| Formula | Symmetry | Theory | B_0 [GPa] |
|---|---|---|---|
| Zn3Ga2O6 | R3m | r2SCAN meta-GGA | 178 |
| Na2Mn3O7 | P-1 | r2SCAN meta-GGA | 84 |
| Nb6Co16Si7 | Fm-3m | r2SCAN meta-GGA | 229 |
| calcium zinc fluoride CaZn₂F₆ | No. 162 | r2SCAN+rVV10 | 87 |
| strontium bismuth oxide Sr₅Bi₂O₂ | No. 123 | r2SCAN+rVV10 | 48 |
| GaGeS₃ | No. 162 | r2SCAN+rVV10 | 39 |
| magnesium manganese telluride Mg₃MnTe₄ | No. 115 | r2SCAN+rVV10 | 40 |
| HfZnAl2 | P4/mmm | r2SCAN meta-GGA | 116 |